Relaxed structures from a DFT study of an O vacancy near the interface of Al2SiO5 on GaN(0001)

They can include metastable forms and reference structures, such as a clean host or a free molecule. Learned potentials proposed many of the starting structures, and made any amorphous part.

A periodic cell (Al30Ga75H4N75O75Si15, charge +1, net moment 1 μB), relaxed in r2SCAN:
274
Lattice="11.4785 0 0 -0.4415 11.47 0 0.5053 -0.5656 23.5528" pbc="T T T"
N 2.649 3.94 0.027
N 7.134 8.54 -0.002
N 0.906 10.075 0.017
N 8.019 5.511 0.086
N 10.209 7.82 0.064
N 9.293 10.839 0.068
Ga 5.33 1.463 0.441
Ga 8.387 0.69 0.494
Ga 7.53 3.694 0.544
Ga 4.452 4.485 0.548
Ga 2.198 2.177 0.65
Ga 10.668 2.996 0.599
Ga 9.813 5.965 0.607
Ga 6.621 6.763 0.611
Ga 3.6 7.465 0.628
Ga 5.774 9.79 0.561
Ga 2.731 10.53 0.591
Ga 1.355 5.239 0.659
Ga 0.496 8.3 0.736
Ga 8.828 9.052 0.72
Ga -0.416 11.377 0.702
N 5.353 1.428 2.421
N 8.421 0.662 2.466
N 10.661 2.967 2.546
N 7.551 3.711 2.497
N 4.474 4.472 2.517
N 5.788 9.852 2.506
N 2.707 10.589 2.531
N 2.255 2.173 2.574
N 1.387 5.261 2.587
N 9.79 6.013 2.557
N 6.671 6.781 2.565
N 3.584 7.531 2.565
N 0.508 8.313 2.631
N 8.886 9.073 2.626
N 11.086 11.363 2.611
Ga 6.667 0.168 3.153
Ga 3.607 0.908 3.175
Ga 0.493 1.688 3.237
Ga 8.879 2.445 3.155
Ga 5.794 3.2 3.154
Ga 2.721 3.967 3.197
Ga 11.1 4.741 3.226
Ga 8.004 5.5 3.173
Ga 4.916 6.249 3.197
Ga 10.211 7.791 3.249
Ga 7.1 8.564 3.211
Ga 4.034 9.323 3.198
Ga 9.303 10.875 3.222
Ga 1.839 7.032 3.255
Ga 0.953 10.107 3.251
N 6.694 0.168 5.114
N 3.61 0.917 5.134
N 8.906 2.451 5.113
N 5.812 3.215 5.11
N 2.725 3.975 5.149
N 8.026 5.512 5.13
N 4.925 6.272 5.141
N 4.045 9.34 5.148
N 0.516 1.684 5.18
N 11.119 4.746 5.163
N 1.846 7.05 5.189
N 10.238 7.816 5.185
N 7.128 8.58 5.157
N 0.963 10.114 5.188
N 9.341 10.877 5.165
Ga 11.548 -0.096 5.836
Ga 8.459 0.68 5.788
Ga 5.372 1.441 5.772
Ga 2.29 2.194 5.805
Ga 10.665 2.963 5.791
Ga 7.581 3.723 5.76
Ga 4.493 4.491 5.779
Ga 1.411 5.257 5.801
Ga 9.793 6.024 5.787
Ga 6.691 6.785 5.775
Ga 3.623 7.556 5.807
Ga 0.53 8.333 5.835
Ga 8.899 9.091 5.804
Ga 5.807 9.859 5.796
Ga 2.733 10.613 5.826
N 8.489 0.687 7.744
N 5.381 1.459 7.723
N 10.689 2.973 7.743
N 7.599 3.732 7.718
N 4.501 4.509 7.731
N 1.43 5.276 7.747
N 9.825 6.04 7.729
N 6.703 6.795 7.723
N 11.56 -0.095 7.803
N 2.297 2.201 7.775
N 3.642 7.566 7.752
N 0.561 8.36 7.788
N 8.926 9.096 7.756
N 5.82 9.869 7.751
N 2.741 10.616 7.791
Ga 8.048 5.531 8.316
Ga 6.714 0.195 8.355
Ga 3.641 0.928 8.403
Ga 0.519 1.696 8.4
Ga 8.929 2.471 8.382
Ga 5.825 3.245 8.36
Ga 2.747 4.002 8.383
Ga 11.146 4.758 8.358
Ga 4.946 6.283 8.4
Ga 1.885 7.062 8.394
Ga 10.269 7.828 8.376
Ga 7.154 8.579 8.366
Ga 4.066 9.332 8.436
Ga 9.343 10.87 8.434
Ga 0.985 10.14 8.481
N 8.086 5.554 10.248
N 6.724 0.23 10.29
N 5.834 3.273 10.314
N 11.177 4.764 10.312
N 1.912 7.069 10.334
N 10.321 7.827 10.321
N 7.163 8.575 10.305
N 3.659 0.937 10.373
N 0.515 1.702 10.375
N 8.955 2.497 10.354
N 2.749 4.012 10.356
N 4.96 6.273 10.364
N 4.08 9.317 10.401
N 9.322 10.871 10.421
N 0.995 10.182 10.515
Ga 5.424 1.479 10.94
Ga 2.304 2.213 10.878
Ga 7.612 3.807 10.87
Ga 1.445 5.311 10.943
Ga 9.845 6.052 10.854
Ga 6.738 6.791 10.9
Ga 5.864 9.884 10.901
Ga 8.454 0.72 10.984
Ga 10.71 3.019 10.981
Ga 4.512 4.519 11.009
Ga 0.598 8.333 10.964
Ga 8.921 9.032 11.026
Ga 11.498 -0.053 11.064
Ga 3.662 7.534 11.11
Ga 2.833 10.626 11.11
H 9.046 8.722 12.518
O 6.115 10.257 12.626
O 7.612 3.867 12.733
O 9.839 5.713 12.713
O 6.924 6.479 12.701
O 5.509 1.842 12.817
O 2.29 2.085 12.756
O 1.224 5.498 12.848
O 1.013 8.209 12.795
O 11.122 0.404 12.937
O 8.379 1.096 12.872
O 11.144 3.197 12.897
O 4.191 4.198 12.885
O 3.621 7.127 12.905
O 3.394 10.678 12.883
Al 7.161 2.293 13.436
Al 0.656 1.818 13.508
Al 11.193 4.877 13.488
Al 8.249 5.47 13.516
Al 3.92 2.313 13.561
Al 2.182 6.712 13.763
Al 9.557 0.226 13.926
Si 6.535 10.08 14.127
O 8.22 10.124 14.108
Si 0.631 8.892 14.213
Al 6.429 7.097 14.306
Si 4.315 4.837 14.404
O 1.407 10.299 14.408
Si 2.931 10.918 14.382
O 10.583 8.939 14.559
O 8.2 7.088 14.674
O 6.004 8.685 14.737
O 3.546 1.025 14.766
O 5.601 5.655 14.825
O 8.843 4.542 14.909
O 2.948 5.511 15.05
Al 8.924 8.676 14.954
O 7.225 2.448 15.123
O 4.197 3.315 15.096
O 1.289 7.64 15.131
O 6.538 -0.249 15.155
O 0.872 1.803 15.182
O 11.285 5.349 15.27
O 9.815 0.831 15.509
O 3.593 10.329 15.829
Si 9.868 4.865 16.034
Al 3.776 2.237 16.518
Al 0.274 6.824 16.49
O 8.728 9.286 16.537
Al 1.023 0.894 16.574
Si 6.726 2.41 16.599
Al 5.249 11.038 16.637
O 5.393 1.444 16.816
O 0.797 10.63 16.84
Al 9.534 1.666 16.941
O 10.117 3.474 16.922
Al 2.803 5.004 16.93
O 1.534 3.791 16.995
O 9.837 6.175 17.01
O 2.67 1.063 17.289
O 6.548 3.811 17.326
O 4.144 6.382 17.32
Al 2.665 10.767 17.347
O 11.235 8.194 17.443
O 7.828 1.573 17.542
O 1.738 6.419 17.509
O 3.91 3.68 17.689
O 6.867 6.78 17.658
O 6.531 10.025 17.802
O 11.273 1.447 17.896
Al 11.678 3.315 17.87
Al 3.005 7.617 17.967
Si 0.466 9.481 17.958
Si 8.183 9.676 17.957
Al 8.547 6.742 18.233
O 2.129 9.142 18.159
O 4.215 10.828 18.183
Si 5.439 6.708 18.309
O 9.276 -0.356 18.523
Al 5.4 3.868 18.631
O 4.661 8.137 18.846
O 8.483 8.388 18.91
O 8.83 5.306 19.237
Al 5.354 9.968 19.16
O 11.375 10.3 19.189
Al 10.748 0.171 19.265
Al 7.565 1.609 19.428
O 9.175 2.546 19.383
O 11.314 4.145 19.373
O 5.366 5.483 19.406
O 6.113 2.633 19.725
Si 9.676 4.08 19.726
O 6.881 0.01 20.022
O 10.785 0.938 20.903
O 5.163 9.776 20.971
O 1.556 2.577 21.206
O 2.153 4.923 21.236
O 6.223 7.307 21.234
O 1.892 -0.487 21.299
O 7.747 1.967 21.291
O 4.702 3.712 21.318
O 10.039 3.833 21.345
O 3.883 6.608 21.325
O 9.275 7.099 21.32
O 2.259 8.272 21.308
O 7.834 9.672 21.279
Al 0.411 4.293 21.417
O 6.995 4.553 21.394
Al 5.516 5.59 21.399
O 0.417 6.347 21.374
Si 6.373 3.065 21.46
O 11.236 8.892 21.509
Si 6.589 10.651 21.458
Al 9.488 2.104 21.596
Al 4.68 8.188 21.64
Al 0.982 0.978 21.683
Al 3.031 3.469 21.735
Si 2.238 6.546 21.739
Al 7.803 7.961 21.652
Si 1.246 9.477 21.831
Si 10.722 7.39 21.885
H 3.942 0.281 22.511
H 8.456 4.958 22.617
H 9.831 10.188 22.604
N 7.064 -0.418 23.192
N 6.252 2.666 23.288
N 11.66 4.187 23.409
N 4.031 0.322 23.529
N 0.949 1.073 23.538
N 9.431 1.893 23.451
N 5.4 5.675 23.454
N 2.274 6.489 23.51
N 4.518 8.668 23.458

A periodic cell (Al30Ga75H4N75O75Si15, charge +2), relaxed in r2SCAN:
274
Lattice="11.4785 0 0 -0.4415 11.47 0 0.5053 -0.5656 23.5528" pbc="T T T"
N 3.54 0.937 0.011
N 0.444 1.68 0.022
N 7.168 8.602 0.042
N 0.924 10.116 0.037
N 2.633 4.003 0.069
N 8.007 5.563 0.092
N 10.228 7.852 0.087
N 9.318 10.884 0.096
Ga 8.41 0.74 0.507
Ga 5.335 1.515 0.49
Ga 5.767 9.835 0.539
Ga 10.654 3.039 0.599
Ga 7.515 3.742 0.552
Ga 4.444 4.53 0.589
Ga 9.81 6.005 0.628
Ga 6.627 6.822 0.629
Ga 3.612 7.56 0.598
Ga 2.762 10.568 0.576
Ga 2.211 2.221 0.673
Ga 1.359 5.295 0.682
Ga 0.517 8.34 0.747
Ga 8.861 9.098 0.748
Ga -0.39 11.411 0.724
N 8.438 0.692 2.479
N 5.365 1.452 2.463
N 7.564 3.742 2.511
N 5.798 9.882 2.502
N 2.723 10.616 2.532
N 2.267 2.201 2.597
N 10.666 2.994 2.553
N 4.477 4.507 2.551
N 1.392 5.296 2.612
N 9.794 6.042 2.575
N 6.681 6.811 2.579
N 3.595 7.574 2.558
N 0.521 8.341 2.644
N -0.375 11.389 2.631
N 8.906 9.102 2.651
Ga 6.683 0.188 3.161
Ga 3.615 0.929 3.186
Ga 0.502 1.716 3.241
Ga 8.888 2.474 3.162
Ga 5.803 3.231 3.163
Ga 2.724 3.997 3.21
Ga 11.107 4.766 3.232
Ga 8.011 5.527 3.185
Ga 4.919 6.288 3.198
Ga 7.112 8.596 3.209
Ga 4.048 9.354 3.199
Ga 9.321 10.903 3.233
Ga 1.858 7.064 3.259
Ga 10.228 7.816 3.261
Ga 0.975 10.132 3.256
N 6.711 0.173 5.123
N 3.622 0.924 5.146
N 8.919 2.46 5.119
N 5.824 3.225 5.118
N 8.037 5.523 5.14
N 4.937 6.289 5.147
N 0.529 1.693 5.187
N 2.735 3.985 5.161
N 11.132 4.755 5.17
N 1.863 7.062 5.195
N 10.256 7.825 5.197
N 7.145 8.593 5.158
N 4.063 9.352 5.154
N 0.982 10.122 5.195
N 9.359 10.886 5.175
Ga 11.568 -0.09 5.837
Ga 8.475 0.687 5.788
Ga 5.387 1.447 5.77
Ga 2.304 2.202 5.807
Ga 10.68 2.97 5.79
Ga 7.593 3.731 5.758
Ga 4.505 4.503 5.774
Ga 1.425 5.269 5.804
Ga 9.807 6.031 5.789
Ga 6.705 6.799 5.774
Ga 3.636 7.568 5.813
Ga 0.548 8.34 5.839
Ga 8.915 9.097 5.806
Ga 5.825 9.863 5.801
Ga 2.749 10.618 5.833
N 8.509 0.675 7.741
N 5.398 1.445 7.72
N 10.709 2.963 7.739
N 7.615 3.72 7.713
N 4.516 4.5 7.723
N 9.844 6.028 7.731
N 6.724 6.792 7.724
N 11.585 -0.11 7.805
N 2.317 2.192 7.777
N 1.448 5.271 7.752
N 3.656 7.559 7.76
N 0.582 8.347 7.794
N 8.949 9.081 7.76
N 5.845 9.851 7.758
N 2.76 10.601 7.8
Ga 6.733 0.181 8.345
Ga 5.838 3.234 8.345
Ga 8.063 5.519 8.306
Ga 3.657 0.913 8.399
Ga 0.537 1.685 8.393
Ga 8.949 2.46 8.369
Ga 2.765 3.994 8.38
Ga 11.166 4.745 8.355
Ga 4.965 6.271 8.386
Ga 1.901 7.052 8.407
Ga 10.294 7.811 8.375
Ga 7.182 8.568 8.381
Ga 4.091 9.321 8.441
Ga 9.365 10.856 8.424
Ga 1.004 10.118 8.487
N 8.1 5.521 10.234
N 6.746 0.199 10.275
N 8.977 2.467 10.335
N 5.843 3.246 10.294
N 11.199 4.732 10.309
N 4.982 6.245 10.34
N 10.356 7.784 10.321
N 7.208 8.548 10.336
N 3.675 0.903 10.37
N 0.535 1.674 10.364
N 2.768 3.99 10.353
N 1.931 7.044 10.358
N 4.114 9.293 10.408
N 9.349 10.838 10.407
N 1.013 10.135 10.531
Ga 7.624 3.767 10.841
Ga 9.858 6.009 10.839
Ga 5.446 1.451 10.912
Ga 2.322 2.188 10.865
Ga 6.755 6.755 10.888
Ga 5.898 9.863 10.915
Ga 11.522 -0.082 11.047
Ga 8.478 0.688 10.953
Ga 10.727 2.986 10.974
Ga 4.534 4.495 11.004
Ga 1.461 5.276 10.95
Ga 0.62 8.292 11.005
Ga 8.978 9.003 11.026
Ga 3.699 7.502 11.091
Ga 2.851 10.593 11.108
H 9.296 8.71 12.518
O 6.173 10.26 12.633
O 2.308 2.04 12.735
O 7.607 3.795 12.696
O 9.818 5.642 12.687
O 6.88 6.389 12.68
O 8.407 1.037 12.833
O 5.53 1.773 12.786
O 11.147 0.348 12.91
O 11.153 3.149 12.888
O 4.212 4.151 12.872
O 1.222 5.456 12.871
O 3.686 7.037 12.873
O 1.021 8.114 12.89
O 3.316 10.548 12.903
Al 7.183 2.221 13.41
Al 0.674 1.766 13.495
Al 3.947 2.242 13.524
Al 11.17 4.833 13.481
Al 8.22 5.393 13.473
Al 2.27 6.629 13.738
Al 9.581 0.178 13.875
Si 6.619 10.011 14.12
O 8.339 10.007 14.053
Al 6.42 7.036 14.285
Si 0.788 8.783 14.336
Si 4.347 4.748 14.408
Si 2.892 10.877 14.397
O 1.321 10.288 14.476
O 8.202 7.016 14.597
O 3.57 0.974 14.734
O 6.032 8.632 14.692
O 8.708 4.492 14.903
O 5.567 5.636 14.851
O 10.822 8.273 14.925
Al 9.008 8.531 14.899
O 4.295 3.219 15.043
O 2.916 5.342 15.042
O 7.302 2.323 15.088
O 6.663 -0.332 15.176
O 0.891 1.714 15.15
O 11.128 5.348 15.243
O 1.832 7.783 15.213
O 9.808 0.695 15.475
O 3.602 10.297 15.81
Si 9.713 4.816 16.041
Al 11.298 6.868 16.419
Al 3.953 2.217 16.504
O 8.725 9.166 16.458
Si 6.841 2.407 16.57
Al 5.307 11 16.627
Al 1.179 1.203 16.719
O 5.516 1.416 16.797
Al 2.463 4.734 16.808
O 9.99 3.549 17.002
O 9.635 6.211 16.963
Al 2.501 7.606 16.979
O 0.807 10.834 16.963
Al 9.506 1.069 17.065
O 1.394 3.364 17.102
O 6.564 3.848 17.177
O 1.426 6.183 17.168
O 2.857 1.105 17.319
O 4.033 6.933 17.34
Al 2.717 10.78 17.348
O 3.882 3.808 17.519
O 11.267 8.239 17.488
O 7.889 1.598 17.599
O 6.698 6.873 17.736
O 6.592 10.066 17.774
O 2.136 9.091 17.935
Si 8.194 9.61 17.864
O 11.198 1.43 17.987
Al 11.419 3.286 17.964
Si 0.504 9.554 17.951
O 4.28 10.808 18.166
O 9.431 -0.389 18.277
Al 8.367 6.748 18.258
Si 5.252 6.971 18.428
Al 5.418 4.057 18.481
O 8.498 8.41 18.897
Al 5.457 10.078 19.218
Al 10.793 0.113 19.322
O 8.708 5.349 19.294
O 11.419 10.252 19.265
Al 7.488 1.753 19.432
O 11.236 4.237 19.419
O 5.182 5.59 19.367
O 4.966 8.318 19.363
O 9.125 2.608 19.586
O 6.115 2.82 19.572
Si 9.613 4.18 19.818
O 7.046 0.061 19.975
O 10.716 0.913 20.928
O 5.193 10.048 21.084
O 1.865 -0.435 21.334
O 7.581 1.988 21.339
O 1.411 2.628 21.257
O 2.218 4.92 21.285
O 9.301 7.147 21.346
O 6.297 7.414 21.332
O 2.297 8.321 21.326
O 7.894 9.773 21.317
O 4.532 2.781 21.373
O 9.994 3.933 21.424
O 6.66 4.508 21.418
O 0.457 6.364 21.397
O 3.924 6.663 21.381
Al 4.676 8.335 21.398
Si 6.173 2.974 21.498
Al 0.414 4.332 21.468
Al 5.548 5.822 21.498
O 11.263 8.913 21.545
Si 6.656 10.777 21.496
Al 9.388 2.171 21.552
Al 0.912 1 21.725
Al 7.866 8.066 21.708
Al 2.978 3.368 21.77
Si 2.283 6.57 21.754
Si 1.27 9.514 21.849
Si 10.757 7.413 21.907
H 3.989 0.376 22.544
H 8.494 5.017 22.625
H 9.855 10.229 22.633
N 7.118 -0.338 23.244
N 9.414 1.943 23.427
N 6.249 2.719 23.394
N 11.657 4.236 23.45
N 4.535 8.732 23.386
N 5.395 5.726 23.495
N 2.288 6.533 23.527

A periodic cell (Al30Ga75H4N75O75Si15), relaxed in r2SCAN:
274
Lattice="11.4785 0 0 -0.4415 11.47 0 0.5053 -0.5656 23.5528" pbc="T T T"
N 3.598 0.937 0.018
N 0.485 1.675 0.031
N 2.7 3.989 0.048
N 10.302 7.846 0.017
N 7.249 8.617 0.033
N 1.011 10.141 0.005
N 8.081 5.562 0.068
N 9.395 10.879 0.06
Ga 8.47 0.732 0.493
Ga 5.393 1.505 0.496
Ga 7.58 3.742 0.543
Ga 3.626 7.536 0.505
Ga 10.706 3.024 0.617
Ga 4.512 4.528 0.561
Ga 1.428 5.333 0.584
Ga 9.885 6.012 0.587
Ga 6.701 6.836 0.612
Ga 0.611 8.325 0.622
Ga 5.85 9.835 0.552
Ga 2.829 10.565 0.581
Ga 2.256 2.218 0.662
Ga 8.955 9.083 0.701
Ga -0.315 11.391 0.695
N 8.481 0.692 2.473
N 5.404 1.452 2.474
N 7.606 3.746 2.509
N 4.517 4.505 2.536
N 9.835 6.045 2.548
N 3.623 7.567 2.513
N 5.853 9.885 2.518
N 2.766 10.624 2.54
N 2.303 2.204 2.592
N 10.702 2.99 2.568
N 1.434 5.304 2.551
N 6.73 6.816 2.57
N 0.57 8.34 2.564
N 8.96 9.103 2.62
N -0.333 11.386 2.614
Ga 6.723 0.191 3.162
Ga 3.649 0.933 3.185
Ga 0.539 1.71 3.232
Ga 8.923 2.475 3.16
Ga 5.839 3.237 3.156
Ga 2.755 4.009 3.178
Ga 11.155 4.776 3.197
Ga 8.055 5.533 3.17
Ga 4.951 6.296 3.159
Ga 1.891 7.067 3.215
Ga 10.287 7.82 3.217
Ga 7.166 8.598 3.193
Ga 4.085 9.341 3.167
Ga 1.012 10.118 3.222
Ga 9.363 10.901 3.212
N 6.727 0.185 5.126
N 3.636 0.934 5.147
N 8.933 2.467 5.121
N 5.839 3.235 5.117
N 2.749 3.994 5.143
N 11.152 4.763 5.148
N 8.056 5.529 5.132
N 4.953 6.294 5.123
N 7.166 8.597 5.148
N 4.078 9.353 5.135
N 0.546 1.698 5.182
N 1.876 7.065 5.167
N 10.278 7.831 5.168
N 0.996 10.122 5.173
N 9.374 10.892 5.16
Ga 11.583 -0.087 5.823
Ga 8.491 0.693 5.784
Ga 5.397 1.458 5.773
Ga 2.318 2.214 5.805
Ga 10.696 2.981 5.779
Ga 7.605 3.74 5.759
Ga 4.515 4.514 5.766
Ga 1.439 5.275 5.791
Ga 9.827 6.039 5.771
Ga 6.715 6.802 5.761
Ga 3.648 7.569 5.792
Ga 0.565 8.343 5.822
Ga 8.934 9.1 5.789
Ga 5.836 9.868 5.782
Ga 2.762 10.621 5.814
N 8.502 0.687 7.737
N 5.384 1.462 7.724
N 10.703 2.977 7.734
N 7.605 3.733 7.717
N 4.505 4.512 7.723
N 1.441 5.275 7.744
N 9.838 6.037 7.718
N 6.707 6.796 7.716
N 3.647 7.562 7.742
N 8.937 9.091 7.746
N 5.83 9.867 7.739
N 11.574 -0.097 7.793
N 2.31 2.204 7.78
N 0.574 8.355 7.78
N 2.751 10.613 7.784
Ga 6.72 0.196 8.34
Ga 8.057 5.534 8.307
Ga 3.643 0.919 8.413
Ga 0.528 1.696 8.395
Ga 8.941 2.474 8.371
Ga 5.824 3.249 8.361
Ga 2.756 4.004 8.399
Ga 11.158 4.758 8.362
Ga 4.946 6.28 8.404
Ga 1.893 7.057 8.401
Ga 10.281 7.822 8.368
Ga 7.159 8.579 8.36
Ga 4.073 9.325 8.429
Ga 9.354 10.867 8.421
Ga 0.995 10.133 8.478
N 8.077 5.546 10.237
N 6.712 0.224 10.265
N 8.952 2.489 10.335
N 5.813 3.264 10.312
N 11.172 4.75 10.318
N 1.897 7.05 10.341
N 10.313 7.809 10.31
N 7.147 8.565 10.304
N 3.637 0.905 10.39
N 0.504 1.688 10.363
N 2.743 4 10.374
N 4.937 6.255 10.368
N 4.072 9.292 10.385
N 9.311 10.854 10.403
N 0.981 10.161 10.502
Ga 5.403 1.463 10.937
Ga 2.288 2.198 10.9
Ga 7.599 3.792 10.851
Ga 9.835 6.035 10.861
Ga 6.718 6.774 10.893
Ga 5.847 9.881 10.899
Ga 8.441 0.712 10.958
Ga 10.702 3.001 10.989
Ga 1.435 5.295 10.981
Ga 0.585 8.315 10.975
Ga 8.913 9.015 11.007
Ga 11.487 -0.069 11.055
Ga 4.5 4.504 11.066
Ga 3.642 7.518 11.133
Ga 2.819 10.58 11.133
H 9.026 8.664 12.49
O 5.988 10.356 12.61
O 7.572 3.826 12.701
O 9.797 5.675 12.711
O 6.833 6.394 12.68
O 8.341 1.078 12.83
O 5.447 1.817 12.798
O 2.227 2.076 12.764
O 0.954 8.163 12.8
O 11.081 0.362 12.91
O 11.101 3.148 12.905
O 4.141 4.16 12.941
O 1.185 5.445 12.889
O 3.56 7.064 12.913
O 3.273 10.371 12.907
Al 7.105 2.257 13.406
Al 0.61 1.762 13.536
Al 11.135 4.825 13.515
Al 8.191 5.423 13.509
Al 3.861 2.225 13.621
Al 2.141 6.658 13.821
Al 9.492 0.168 13.882
O 8.117 10.083 14.017
Si 6.428 10.073 14.098
Si 0.535 8.808 14.228
Al 6.334 7.027 14.284
Si 2.859 10.764 14.402
Si 4.253 4.756 14.481
O 10.474 8.882 14.497
O 1.307 10.203 14.487
O 3.474 0.86 14.643
O 8.112 7.019 14.627
O 5.924 8.638 14.614
O 8.786 4.46 14.864
O 5.546 5.587 14.863
Al 8.814 8.622 14.857
O 7.092 2.395 15.077
O 1.141 7.531 15.138
O 6.442 -0.292 15.164
O 0.792 1.686 15.214
O 4.062 3.238 15.158
O 2.942 5.526 15.158
O 11.215 5.23 15.304
O 9.719 0.74 15.462
O 3.528 10.246 15.877
Si 9.77 4.742 16.039
O 8.606 9.223 16.428
Al 0.109 6.738 16.51
Al 1.064 0.758 16.585
Si 6.654 2.431 16.573
Al 5.577 -0.374 16.656
Al 3.587 2.414 16.787
O 5.286 1.521 16.855
O 10.108 3.346 16.857
Al 9.483 1.368 17.003
O 1.796 3.51 16.991
Al 2.78 5.081 17.045
O 9.678 6.098 16.962
O 0.791 10.511 16.95
O 6.608 3.89 17.209
O 2.681 0.952 17.314
Al 2.64 10.583 17.445
O 7.765 1.601 17.515
O 11.118 8.126 17.466
O 1.423 6.157 17.585
Al 0.247 3.212 17.695
O 6.675 6.794 17.712
O 4.015 3.896 17.784
O 3.824 6.603 17.835
Si 8.122 9.7 17.836
O 6.511 10.136 17.756
O 11.309 1.363 17.878
Si 0.376 9.376 18.06
O 9.343 -0.28 18.237
Al 8.402 6.731 18.218
O 4.192 10.794 18.241
O 1.984 8.977 18.361
Al 5.585 4.084 18.596
Si 5.311 6.904 18.552
Al 2.348 7.227 18.782
O 8.405 8.44 18.829
O 11.314 4.081 19.151
Al 5.446 10.08 19.23
Al 10.724 0.155 19.257
O 8.809 5.295 19.256
O 4.989 8.315 19.317
O 11.191 10.187 19.251
Al 7.546 1.712 19.372
O 9.171 2.522 19.425
O 6.227 2.82 19.636
Si 9.749 4.075 19.642
O 5.441 5.58 19.561
O 7.069 0.075 19.955
O 10.702 0.908 20.906
O 5.329 10.045 21.099
O 2.324 4.766 21.201
O 1.798 -0.37 21.275
O 7.678 1.952 21.337
O 1.438 2.583 21.275
O 10.115 3.815 21.271
O 0.272 6.056 21.311
Si 2.429 6.432 21.285
O 9.387 7.324 21.269
O 6.371 7.498 21.346
O 2.896 8.935 21.288
O 8.032 9.876 21.331
O 4.624 2.657 21.395
O 4.079 6.671 21.425
O 0.247 8.649 21.399
Al 9.448 2.14 21.541
Si 6.263 2.939 21.504
Al 0.469 4.255 21.502
O 6.747 4.475 21.501
Al 5.702 5.865 21.495
Al 4.635 8.426 21.5
Si 6.744 10.82 21.483
Al 0.87 0.998 21.728
Al 3.06 3.258 21.748
Al 7.938 8.158 21.684
Si 10.876 7.323 21.814
Si 1.533 9.586 21.789
H 4.059 0.375 22.55
H 8.539 5 22.6
H 9.899 10.245 22.594
N 7.184 -0.333 23.256
N 2.327 6.535 23.314
N 9.477 1.941 23.43
N 6.324 2.697 23.408
N 11.703 4.194 23.459
N 5.481 5.727 23.505
N 4.631 8.743 23.466
